Computed values

Hf₂AlTiC₄ in Pmmm, No. 47, ε_[100] = +1%, uniaxial
functional: PET-OMAD-S (machine-learned potential)
energy relative to the unstrained structure: 1.280 meV atom⁻¹
uniaxial stress (tension positive): 3.653 GPa

NiZnSn₂ in P3̄m1, No. 164
functional: PBEsol
E_f: -0.20 eV per atom

Au₃Ge in Fm3̄m, No. 225
functional: PBEsol
calculated electronic band gap: 0.00 eV

GePt₃S₄ in Pmmm, No. 47
functional: LDA
volume: 18.8 Å^3/atom

IrCo₂CuAl₂ in P4̄m2, No. 115
functional: revPBE
remark: not the ground state; doubtful
E_f: 0.06 eV per atom

Li₂F in P3̄m1, No. 164, at the lattice parameters of Ag₂F
functional: PET-OMat-S (machine-learned potential)
lowest ω_opt(Γ) (< 0 if imaginary): 83.02 cm^-1

ordered In₀.₅Al₀.₅Bi in F4̄3m, No. 216
functional: PBE+D3(BJ)
E_f: 0.13 eV per atom

Ba₃HfTi₂O₉ in P4/mmm, No. 123, ε_[001] = -1%, uniaxial
functional: MACE-MPA-0 (machine-learned potential)
energy relative to the unstrained structure: 1.054 meV atom⁻¹
uniaxial stress (tension positive): -2.492 GPa

K₂GeF₆ in P3̄m1, No. 164, ε_[0001] = +0.75%, uniaxial
functional: r2SCAN
calculated smallest valence-to-conduction band gap at the same k-point: 6.987 eV

Pt3Zn2Al in P4/mmm
functional: PBE
calculated electronic band gap: 0.00 eV

Ni₃AgCu₂Ge₂ in Pmm2, No. 25
functional: MS2
density of electronic states g(E) within roughly 0.2 eV on either side of the Fermi level: 0.679 states/eV per atom

Sc8P3I3 in C2/m, -1.5% uniaxial strain along [001], other dimensions held
functional: PBE
density of electronic states g(E) within roughly 0.4 eV on either side of the Fermi level: 0.797 states/eV per atom
energy relative to the unstrained structure: 1.603 meV atom⁻¹
uniaxial stress (tension positive): -1.519 GPa